Computed values

crystal & space group & method & computed offset of the absorption onset above the band gap [eV] & direct absorption edge (α = 10 μm⁻¹) [eV] & α at 589 nm (direct transitions only) [per μm] & ideal PCE at 0.5 μm absorber thickness (direct transitions only) [%] \\
\hline
Bi2CaLi2Sr & P-3m1 & r2SCAN+rVV10 shifted to the HSE06 gap & 0.50 & 1.95 & 15 & 16.3 \\